Eu2TiSbO7 (space group Ima2, orthorhombic) / r2SCAN / bulk resistivity times mean free path along the axis where the product is largest 238 ×10⁻¹⁶ Ω m² / current spin polarization 100 %
Zr6In5Al (space group Immm, orthorhombic) / r2SCAN / bulk resistivity times mean free path along the axis where the product is largest 21.6 ×10⁻¹⁶ Ω m²
V4AlGeC2 (space group P-6m2) / r2SCAN / bulk resistivity times mean free path along the axis where the product is largest 49.2 ×10⁻¹⁶ Ω m²
Nb2PdSi2 (space group C2/m, monoclinic) / r2SCAN / bulk resistivity times mean free path along the axis where the product is largest 58.4 ×10⁻¹⁶ Ω m²